According to r²SCAN+rVV10, a Se vacancy–O complex near the amorphous Al<sub>2</sub>O<sub>3</sub>/monolayer WSe<sub>2</sub> interface (1.6 Å from interface 1 in monolayer WSe<sub>2</sub>) (remark: one site in one model; one charge is only metastable; includes a wider rearrangement of the stack; an unsure charge correction; the same calculation in HSE06 missed its lab check) has a (-2/-3) charge transition level above the VBM of monolayer WSe<sub>2</sub> of 1.75 eV.